Simulation summary

fluorinated silicate glass (SiOF) containing 7 at.% F (Si₃₆F₈O₆₈ cell), reaction Si-F + HCl → Si-Cl + HF of one molecule with one Si-F bond, one 1.58 Å bond sampled as typical, leaving F initially bonded to 1 Si, attacked Si lying 1.58 Å from its F neighbour and 1.60, 1.60 and 1.62 Å from its three O neighbours / rev-vdW-DF2 on r2SCAN+rVV10 geometries (remark: not checked against measurements; the glass is a bond-switching model) / energy of the pre-reaction complex relative to the gas-phase molecule and the bare glass: -0.41 eV
bare ruthenium (0001) substrate, band of the symmetric Ru-O stretch of O bonded to C and three Ru (mixed with the skeletal bend at Ru bonded to O and 9 Ru; motion of the slab's own bonds; one mode per cell) at the reacting site before the step OMe* + H* → MeOH (earlier: MeOH dissociates at a bond to H), cell area 1.0 nm² / rev-vdW-DF2 (remark: not checked against measurements) / infrared intensity per cell for polarization perpendicular to the surface: 0.3 km/mol
gaseous SnMe3Br / PBE0-D3(BJ) / dipole moment μ: 3.34 D / highest occupied molecular orbital (HOMO) energy: -7.60 eV / computed ΔE_HOMO-LUMO: 7.02 eV / zero-point vibrational energy: 285.8 kJ/mol / standard molar entropy at 298 K: 415 J/(mol K) / harmonic frequency of the mode with the highest IR intensity: 792 cm⁻¹
gaseous TiCpH⁻, quartet, anion of: (cyclopentadienyl)hydridotitanium / r2SCAN-D4//ωB97X-D3(BJ) (remark: the doublet is spin-contaminated, so the true gap may differ much; a ground state's spin is unsure; more diffuse functions might bind the anion more) / electronic spin-state splitting E_doublet − E_quartet: 0.28 eV
Cl-covered Si(001)-2×1, with one Ge atom just under the site, reaction SiH4(g) + Cl* → H* + SiH3Cl(g) (exchange with a surface group; the two bonds swap partners) at a surface Si atom, 2.36 nm² cell / r2SCAN+rVV10 (remark: not checked against measurements; includes a rearrangement after desorption) / overall activation energy, largest rise from any state to a later one, with desorption included: 1.58 eV
gaseous YCp2⁻, singlet, anion of: bis(cyclopentadienyl)yttrium / ωB97X-D3(BJ) / Hirshfeld atomic charge of Y: -0.08 e / partial charge per Cp ligand (Hirshfeld): -0.46 e
neutral Ne atom interacting with a neutral Cl atom in vacuum, state: lowest found, ratio: interaction energy / unscreened nuclear repulsion energy / scalar-relativistic r2SCAN (remark: not checked against measurements) / interatomic screening function at 1.5 Å separation: 0.00380 / interatomic screening function at 1.6 Å separation: 0.00279 / interatomic screening function at 1.8 Å separation: 0.00142 / interatomic screening function at 2 Å separation: 0.000681 / interatomic screening function at 2.2 Å separation: 0.000302 / interatomic screening function at 2.4 Å separation: 0.000118
gaseous P(OH)3, name: trihydroxyphosphine / binary-encounter-Bethe (BEB) theory on Hartree-Fock orbitals with an ωB97M-V threshold (remark: not checked against measurements) / total electron-impact ionization cross section at 10 eV: 0.00957 Å² / total electron-impact ionization cross section at 12 eV: 0.276 Å² / total electron-impact ionization cross section at 15 eV: 0.706 Å² / total electron-impact ionization cross section at 20 eV: 2.02 Å² / total electron-impact ionization cross section at 30 eV: 4.51 Å² / total electron-impact ionization cross section at 50 eV: 6.91 Å²